First-principles data

We ran r²SCAN+rVV10 on CO₂ adsorbate on a bare β-Si₃N₄(0001) slab (intact molecule, surface coverage 0.67 nm^-2) (remark: the surface is metastable, as it has a lower form) and found that its shortest bond length between an O atom of the adsorbate and an Si atom of the surface is 1.77 Å, its shortest bond length between an C atom of the adsorbate and an N atom of the surface is 1.33 Å and its largest change in C-O bond length on adsorption is 0.176 Å.